Simulation summary

| formula | symmetry | case | functional | result |
|---|---|---|---|---|
| MgCu4Sn-type Ni<sub>4</sub>YMg | - | neutral Ni antisite on the Y site, 24-atom cell | rVV10 | D(E) averaged from about 0.4 eV below to about 0.4 eV above E<sub>F</sub> 1.106 states/eV per atom |
| AuIr<sub>2</sub>Ta<sub>2</sub> | P4/mbm, tetragonal | - | DFT-LDA | D(E) averaged from about 0.4 eV below to about 0.4 eV above E<sub>F</sub> 0.609 states/eV per atom |
| CuHfGeSi | P4/nmm, tetragonal | - | BEEF-vdW | D(E) averaged from about 0.4 eV below to about 0.4 eV above E<sub>F</sub> 0.351 states/eV per atom |
| Ir<sub>5</sub>Sc<sub>6</sub>Mg | C2/m, monoclinic | Rh-on-Ir substitution (site 1 of 3), 1 in 10 | HSE03 | D(E) averaged from about 0.4 eV below to about 0.4 eV above E<sub>F</sub> 0.297 states/eV per atom |
| Cu<sub>6</sub>PdPt<sub>5</sub> | P2/m, monoclinic | - | GGA-PBEsol | D(E) averaged from about 0.4 eV below to about 0.4 eV above E<sub>F</sub> 1.058 states/eV per atom; Voigt–Reuss–Hill shear modulus 67.59 GPa; aggregate Young's modulus Y (VRH) 183.9 GPa; isotropic Poisson ratio (VRH) 0.360; polycrystalline longitudinal sound velocity 4.497 km s⁻¹; polycrystalline transverse sound velocity 2.101 km s⁻¹ |
| ordered In<sub>0.5</sub>Al<sub>0.5</sub>P<sub>0.5</sub>Sb<sub>0.5</sub> | P3m1, trigonal | neutral Sb antisite on the P site, 36-atom cell | r²SCAN | D(E) averaged from about 0.4 eV below to about 0.4 eV above E<sub>F</sub> 0.056 states/eV per atom |
| BiSnAu | F-43m, cubic | neutral Au antisite on the Sn site, 24-atom cell | HSE | D(E) averaged from about 0.4 eV below to about 0.4 eV above E<sub>F</sub> 0.412 states/eV per atom |
| RuCa<sub>2</sub>Si<sub>2</sub> | C2/m, monoclinic | Ge-on-Si substitution (3-fold site), 1 in 12 | vdW-DF3-opt1 | D(E) averaged from about 0.4 eV below to about 0.4 eV above E<sub>F</sub> 0.535 states/eV per atom |